At the HSE level, rhombohedral Ga₂Sc₂AlN₅ (gallium scandium aluminum nitride) (space group R3m) (at 6 GPa) shows a calculated E_g of 1.8 eV.
According to LDA, cubic Zr-Ga compound Zr₃Ga (space group Pm3̄n) (at the lattice parameters of Ti₃Ga) has an average DOS within approximately ±0.2 eV of the Fermi level of 0.929 states/eV per atom.
At the r²SCAN level, rhombohedral NaYIn₂I₆ (sodium yttrium indium iodide) (space group R3) shows a static dielectric constant κ of 13.
According to SCAN0, NaAlSnTe2Se2 (space group C2) has a calculated E_g of 3.2 eV.
At the PBEsol+DMFT level, orthorhombic YNi₂SiP (space group Fmm2) shows a largest screened d-shell local moment in the paramagnetic phase of 0.037 μ_B, a max. d-shell μ_inst of 0.972 μ_B and a quasiparticle mass enhancement of 1.155.
At the GGA-PBEsol level, Ti5In (space group P-62m) (-0.5% biaxial strain in the (0001) plane) shows a lowest zone-center optical phonon frequency (negative if imaginary) of 116.5 1/cm.
At the AM05 level, hexagonal ZrMgSi (zirconium magnesium silicide) (space group P6̄m2) (remark: doubtful: it relaxed to a cell whose proportions differ from the given one's by over 8%) shows a volume of 18 Å³/atom.
According to PBEsol+SOC, BaRaSe2 (space group P4/mmm) (1 + 1 superlattice) has a G_Hill of 21.21 GPa, a polycrystalline Young's modulus (Hill) of 53.85 GPa, a polycrystalline Poisson's ratio ν (Hill average) of 0.269, a polycrystalline longitudinal sound velocity of 3.380 km s⁻¹, a polycrystalline shear wave velocity of 1.899 km s⁻¹ and an elastic-constant Debye temperature T_D of 189.2 K.
According to HSE, orthorhombic MgCdB₄ (magnesium cadmium boride) (space group Pmmm) has a volume of 10 Å³/atom.
At the LDA level, Cd4BeSeTe4 (space group I-4m2) shows a harmonic mean of the directional hole effective masses of 0.175 m0.
According to PET-MAD-S 1.6 (machine-learned potential), tetragonal Ta-V-Pd compound TaVPd₂ (space group P4mm) has a G_Hill of 54.90 GPa, a polycrystalline Young's modulus (Hill) of 150.2 GPa, an elastic constant C11 of 228.9 GPa, an elastic constant C12 of 195.1 GPa, an elastic constant C13 of 162.0 GPa and an elastic constant C33 of 219.8 GPa.
At the r²SCAN level, hexagonal Cu-Al compound CuAl (space group P6/mmm) shows a density ρ of 5.051 g/cm^3, a mean distance to the closest neighbouring atom of 2.502 Å, a unit-cell parameter a of 4.978 Å, a lattice constant c of 4.159 Å and an average distance from the Al site to its first coordination shell of 2.605 Å. Experiment gives CuAl (body-centered orthorhombic) a density of 5.13 g/cm³.